Calculated properties

Within DFT (PBEsol), Cu2 P3 Sb1 Sn2 (space group C2) is found to have a formation energy from the elements of 0.01 eV/atom.

Within DFT (PBEsol), Ti4Pt4AlInSb2 (space group I-4) is found to have a formation energy from the elements of -0.82 eV/atom.

Within SevenNet-0 (machine-learned potential), Ba2 Ca1 O6 Ru1 (space group Fm$\bar{3}$m) (remark: not the ground state) is found to have a formation energy from the elements of -2.23 eV/atom.

Within MS-PBEl, B1 Nb1 Se1 (space group R$\bar{3}$m) (remark: doubtful: it includes the strain energy of another functional's geometry) is found to have a formation energy from the elements of -0.82 eV/atom.

Within SCAN+rVV10, F8 Mg1 Sb2 (space group C2/m) (remark: doubtful: it includes the strain energy of another functional's geometry) is found to have a formation energy from the elements of -2.86 eV/atom.

Within rMS-RPBEl, Au1 Pd2 Y2 (space group P4/mbm) (remark: doubtful: it includes the strain energy of another functional's geometry) is found to have a formation energy from the elements of -0.91 eV/atom.

BaMg5Al2 (space group Immm) was studied in r2SCAN+SOC (remark: doubtful: it includes the strain energy of another functional's geometry), where its formation energy from the elements equals -0.11 eV/atom.

Ti3Pd4 (space group I4/mmm) was studied in rev-vdW-DF2 (remark: doubtful: it includes the strain energy of another functional's geometry), where its formation energy from the elements equals -0.59 eV/atom.